[PBE+D3(BJ)] ordered Hf0.5Zr0.5TaS4 [P2/m], -3% uniaxial strain along [010], other dimensions held: density of states within about 0.4 eV of the Fermi energy = 0.324 states/eV per atom, elastic strain energy = 9.878 meV atom⁻¹, uniaxial stress (tension positive) = -5.449 GPa
[PBE] Fe3Ir3AsP2 [Pm]: density of states within about 0.2 eV of the Fermi energy = 0.455 states/eV per atom, spin polarisation of the electronic states near the Fermi level = -66.29 %, largest local magnetic moment (spin contribution) = 2.471 μB